Calculated properties

DFT (r2SCAN) gives BaLaMg₂Rh (P4/mmm, No. 123) a bulk modulus B of 40 GPa. DFT (r2SCAN) predicts that Zn₂Ga₅Al₄ (P1̄, No. 2) has a main component V_zz of the EFG tensor at Zn of -0.82 ×10²¹ V/m², a quadrupole asymmetry parameter for zinc of 0.57, a magnitude of C_Q(Zn) of 2.43 MHz and a highest nuclear quadrupole resonance frequency of zinc of 0.690 MHz. DFT (r2SCAN) predicts that ScZrSn (P4/nmm, No. 129) has a stiffness coefficient c11 of 108 GPa, a stiffness coefficient c12 of 83.4 GPa, a stiffness coefficient c13 of 49.3 GPa, a stiffness coefficient c33 of 176 GPa, a stiffness coefficient c44 of 40.8 GPa and a stiffness coefficient c66 of 51.0 GPa. DFT (r2SCAN) predicts that V₂Pd₉Sb (P4/mmm, No. 123) has a maximum integrated spin magnetization within an atomic sphere of 1.86 μB. DFT (r2SCAN) predicts that Sc₂Ti₂CSb₂ (I4/mmm, No. 139) has a DOS(E_F) (with SOC) of 0.55 per eV per atom. DFT (r2SCAN) predicts that LuNiGe₃ (Cmmm, No. 65) has an absorption cross section per unit volume of a small sphere in water from 400 to 700 nm of 13 μm²/μm³ and an absorption cross section per unit volume of a small sphere in water from 700 to 1350 nm of 4.1 μm²/μm³. DFT (r2SCAN) predicts that Y₃InGe₂ (Pnma, No. 62) has an average Bader volume of Y of 18.5 Å^3, an average Bader volume of In of 28.4 Å^3 and an average Bader volume of Ge of 32.8 Å^3. DFT (r2SCAN) predicts that Zr₆RhSb₂ (P6̄2m, No. 189) has a real part of the dielectric function at 633 nm of 1.5 and an imaginary relative permittivity (2nk) at 633 nm of 21.